First-principles data

| Crystal | Space group | System | Functional | DOS near EF (about ±0.4 eV) [states/eV per atom] |
|---|---|---|---|---|
| monoclinic PdAgF4 | C2/c, #15 | chlorine dopant on a fluorine site (2-fold site), 1 in 16 | DFT (LDA) | 0.520 |